compound	space group	system	method	remark	result
homogeneous gas reaction in which Ta(CH3)2I3 and Al(CH3)3 swap ligands to yield Ta(CH3)3I2 and Al(CH3)2I	-	-	PBE0-D3(BJ)//ωB97X-D3(BJ)	not checked against measurements	reaction enthalpy at 298 K -18.3 kJ/mol
the aqueous cleavage of the Si-C bond of Si(OH)3-CH2SiH3 (a cluster model of SiC or SiCO) by water	-	6 further explicit waters, in pure water, associative path	PBE0-D3(BJ)/SMD//B3LYP-D4	this method missed its lab check; the change with temperature is unreliable	log10 of the Eyring rate per bond in s⁻¹ (80 °C, in pure water) -13.4; log10 of the Eyring rate per bond in s⁻¹ (160 °C, in pure water) -10.5
hydroxylated monoclinic HfO2(-111), with 2.3 terminal OH and 2.3 bridging OH per nm²	-	reaction O-H* + SnI4 → O-SnI3* + HI (first ligand exchange), 1.31 nm² cell	r2SCAN+rVV10	-	highest occupied level of the slab (before the step, relative to vacuum) -7.02 eV; lowest unoccupied level of the slab (before the step, relative to vacuum) -2.18 eV; highest occupied level of the slab (after the step, with any gaseous product gone, relative to vacuum) -6.75 eV; lowest unoccupied level of the slab (after the step, with any gaseous product gone, relative to vacuum) -4.04 eV
Zn2SnO4 (P4122) with Sb on 6.25% of the Sn sites (7.7×10²⁰ cm⁻³)	-	periodic array of neutral dopants, at the undoped r2SCAN lattice, no spin-orbit coupling	r2SCAN	not checked against measurements	number of free electrons per dopant 1
amorphous In-Ga-Zn oxide (In:Ga:Zn = 2:1:1)	-	O atom (bonded to 2 In, 1 Ga and 1 Zn; 2.84 Å from the defect) at an O vacancy holding one H (charge +1; as H on metal; the missing O was bonded to 1 In, 2 Ga and 1 Zn; nearest metals Ga at 1.8 Å, Zn at 1.8 Å, In at 2.2 Å, Ga at 2.9 Å and In at 3.7 Å)	r2SCAN	not checked against measurements; a learned potential made the glass; without the cell's charged background, about 0.2 eV higher per unit of positive charge; with the core hole its sign may differ	initial-state O 1s binding-energy shift (relative to its element's mean in the defect-free film) 0.36 eV; initial-state O 1s binding-energy shift (relative to the same atom without the defect) 0.31 eV
rhombohedral LaAlO3	-	nickel incorporated on the aluminum sublattice (Ni_{Al}), spin magnetic moments of 1 and 2 μB in charge states 0 and -1, respectively	HISS	this method missed its lab check	transition level above valence band (0/-1) 1.81 eV; transition level below conduction band (0/-1) 4.35 eV
Al1 Ga1 Sb2	#115	silver incorporated on the aluminum sublattice (Ag_{Al}), ordered alloy, under the most favorable growth conditions for the defect, Δμ_Ag = 0 eV and Δμ_Al = -0.48 eV relative to the elemental phases	r2SCAN+rVV10 with HSE06 band edges	not checked against measurements	formation energy with Fermi level at valence band top (charge -1) 2.04 eV; formation energy with Fermi level at valence band top (charge -2) 2.50 eV; formation energy with Fermi level in mid gap 1.41 eV
(0001) surface of β-Si3N4 terminated by NH2 (6.0 nm⁻²) and NH (6.0 nm⁻²)	-	etch step (*N)2(*NH)SiCl + HCl(g) + H2O(g) → (*N)(*NH)SiCl2 + *NH + H2O(g) (HCl breaking the Si-N back bond (to *N), with H2O as the proton's relay), supercell cross-section 1.50 nm²	r2SCAN+rVV10	not checked against measurements	reaction energy (from the separated reactants to the separated products) 1.91 eV; reaction energy (from the separated reactants to the separated products, at the best site found) 0.72 eV; reaction energy (from the separated reactants to the adsorbed products, before desorption) 1.39 eV